Simulation summary

| Formula | Symmetry | Method | Bulk modulus [GPa] |
|---|---|---|---|
| MnFeCoNi9 | P4mm, No. 99 | PET-OMat-S (machine-learned potential) | 175 |
| Pd3Al7 | Im-3m, No. 229 | MACE-MPA-0 (machine-learned potential) | 119 |